DFT results

crystal & space group & system & theory & remark & result \\
\hline
HCHO* → HCO* + H*, Ru(0001), 1.9 chd nm⁻² precoverage & - & 1.59 nm² cell, chd: 1,3-cyclohexadiene & r²SCAN+rVV10//rev-vdW-DF2 & the same calculation in rev-vdW-DF2 missed its lab check on clean surfaces' barriers; an adsorbed state may be short-lived & reverse Ea relative to isolated adsorbed products 0.52 eV \\
amorphous HfO2 with 6.7 F per nm² & - & surface Hf atom (bonded to 5 O and F, and to Cl of the adsorbate; 3.3 Å below the adsorbate-free surface's top heavy atom) beside intact adsorbed BCl3, coverage 0.84 per nm² & r²SCAN ΔSCF on r²SCAN+rVV10 geometries & its lab check passed, but had no case like this; one small patch, and a learned potential made the glass; the surface is metastable, as it has a lower form; its calibration, in a metal, may not carry over; less sure for a transition metal in a compound & Hf 4f7/2 binding energy (referenced to the vacuum level of the adsorbate-free surface, calibrated to one measured line) 22.72 eV \\
reaction Ti(cyclo[CCHCHCHCH])Cl3* → TiCl3* + cyclo[CCHCHCHCH]* on Si/Ti-terminated C54-TiSi2(131) (axes a < b < c) & - & - & r²SCAN+rVV10//rev-vdW-DF2 & the same calculation in rev-vdW-DF2 missed its lab check; an adsorbate's ring lies on the surface, and has nearly left its metal; close to its periodic image, so may depend on the cell's size; the saddle has no imaginary mode on a rigid slab; the barrier may be too low, as DFT didn't follow the whole path; the saddle is mainly another motion than the bond's breaking & reaction barrier measured from the adsorbed reactant 1.22 eV \\
CH3CH(CH3)OH* dissociation to CH3CH(CH3)O* and H* on the Rh(111) surface with 1.9 preadsorbed EtCp ligands per nm² & - & supercell area of 1.57 nm² & r²SCAN+rVV10//rev-vdW-DF2 & the same calculation in rev-vdW-DF2 missed its lab check on clean surfaces' barriers; any barrier to entering the layer is left out; the slab's lower magnetic state isn't used & TS energy vs. gas-phase reactant -0.15 eV \\
amorphous SiO2 slab bearing 4.1 OH per square nanometer of surface & - & band of the antisymmetric C-H stretch of CH3 bonded to N (the lower in wavenumber of 2 such; 2 modes per cell) at the reacting site before the step O-H* + (O)2Hf(C5H5)(NMe2)* → (O)3Hf(C5H5)* + HNMe2 (earlier: HfCp(NMe2)3 binds at O-H and loses NMe2 as HNMe2, then the grafted group loses NMe2 as HNMe2 to another O-H), 1.5 nm² surface cell & DFT-PBEsol & not checked against measurements; one small patch, and a learned potential made the glass; rough, from few k-points & per-cell infrared absorption intensity summed over x and y in the surface plane 4.8 km/mol \\
Ni(tmeda)Cl2* + AlI3* → Ni(tmeda)Cl* + AlClI3* on the Al-terminated NiAl(100) surface & - & tmeda: tetramethylethylenediamine & optB88-vdW//rev-vdW-DF2 & the same calculation in rev-vdW-DF2 missed its lab check; the barrier may be far too high, as the path may not begin at the reactant's lowest pose; only an estimate, as no saddle converged; further bonds break past the saddle & activation barrier from reactants adsorbed at infinite separation 0.42 eV \\
polar orthorhombic (Pca21) Hf0.5Zr0.5O2 with N on 3.12% of the anion sites and compensating vacancies on 1.56% of the O sites & - & (001) film at -2% biaxial strain, one quasi-random Hf16Zr16O61N2 cell, single domain, axis 1 the long one and 3 along the polarization as counted from fluorite & DFT (LDA) & not checked against measurements; functionals disagree widely & piezoelectric constant e33 -0.71 C/m2 \\
amorphous oxide of In and Zn in the atomic ratio 1:1 & - & O atom (bonded to 3 In; to 3 In and 1 Zn without the defect; 2.60 Å from the defect) at an O vacancy (charge 0; the missing O was bonded to 1 In and 2 Zn; nearest metals In at 1.2 Å, Zn at 1.8 Å, Zn at 1.8 Å, In at 3.4 Å and Zn at 3.5 Å) & DFT-r2SCAN & not checked against measurements; a learned potential made the glass; with the core hole its sign may differ & initial-state O 1s core-level binding energy shift relative to the O average in the defect-free film -0.22 eV; initial-state O 1s core-level binding energy shift relative to the same atom in the defect-free structure -0.28 eV \\
corundum (Al2O3) & - & Ru_Al, charge +2, spin 3/2, about C3 symmetry, nucleus: Al with 6 O at 1.80 to 2.08 Å, 2.74 Å from the atom with the most spin & DFT-HSE06 & the isotropic part lacks core polarization & principal ²⁷Al hyperfine coupling of smallest magnitude -0.31 MHz; intermediate-magnitude principal value of the ²⁷Al hyperfine tensor -0.31 MHz; largest-magnitude principal component of A(²⁷Al) 2.17 MHz \\
Si3H8(ads) → SiH3SiHSiH3(ads) + H(ads) over Cp-precovered (1.9 per nm²) Co/Si-terminated CoSi(100) & - & supercell area of 1.56 nm² & RPBE//rev-vdW-DF2 & not checked against measurements; an adsorbate has partly split; an adsorbed state may be short-lived; it may split as it lands & reaction energy at infinite separation of the adsorbed species -0.53 eV \\
amorphous oxide of In and Zn in the atomic ratio 2:1 & - & In atom (bonded to 6 O; 3.64 Å from the defect) at interstitial H (charge -1; as H on metal; nearest metals Zn at 1.7 Å, In at 2.0 Å, Zn at 2.5 Å, In at 3.1 Å and In at 3.3 Å) & LAK on r²SCAN geometries & such values missed their lab check, which had only other elements; a learned potential made the glass; usually not the lowest form at this charge; includes a lasting rearrangement of the glass & C_Q(¹¹⁵In) -258 MHz \\
β-Si3N4(0001) with 6.0 NH2 and 6.0 NH per nm² & - & etch step (*N)2(*NH)SnF + HF(g) + H2O(g) → (*N)2SnF2···*NH2 + H2O(g) (HF adding across the Sn-N back bond (to *NH), with H2O as the proton's relay; Sn in place of the reacting Si atom), 1.50 nm² cell & HSE06-D3(BJ)//r²SCAN+rVV10 & r2SCAN+rVV10 missed its lab check on barriers; a lower path may exist & E_act (adsorbed reactants → TS) 1.24 eV \\
VSi2 & P6_222 & randomly placed Si vacancies, defect site fraction 3.2/100 overall, 5% on Si sites, spin-polarized with FM initial guess & r²SCAN on PBEsol geometries & this functional tends to overestimate metals' moments & electronic density of states at the Fermi energy, N(EF) 0.44 states/(eV atom) \\
the aqueous reaction HF + Ge(GeH3)2(OGeH3)2 → GeF(GeH3)(OGeH3)2 + GeH4 & - & undissociated molecules at 1 mol/L in pure water, no explicit solvent & ωB97M-V/C-PCM//B3LYP-D4 & checked against only a few measurements & ΔG of reaction (25 °C) -55.4 kJ/mol \\
amorphous oxide of Ga and Zn in the atomic ratio 1:1 & - & Zn atom (bonded to 4 O; 2.78 Å from the defect) at an O vacancy (charge 0; the missing O was bonded to 2 Ga and 1 Zn; nearest metals Ga at 1.2 Å, Ga at 1.6 Å, Zn at 2.1 Å, Zn at 2.8 Å and Ga at 3.2 Å) & HSE06 on r²SCAN geometries & such values missed their lab check; a learned potential made the glass; the sign means little, as η is near 1 & zinc-67 quadrupolar coupling C_Q 17.2 MHz \\
MgF2 & P4_2/mnm & rutile-type, tension parallel to [001] (other stress components fully relaxed) & DFT-r2SCAN & - & ΔV/V0 at 15% tensile strain 7.0 %; ΔV/V0 at 17.5% tensile strain 8.3 % \\